First-principles data

BHOCH(CH2N(CH3)2)(CH3) adsorbate on the Cu(111) slab; rev-vdW-DF2; shortest bond from adsorbate B to surface Cu 2.08 Å; shortest bond from adsorbate H to surface Cu 1.71 Å; B-H bond length within the adsorbate 1.30 Å; B-O bond length within the adsorbate 1.36 Å; O-C bond length within the adsorbate 1.44 Å; longest C-C bond length within the adsorbate 1.54 Å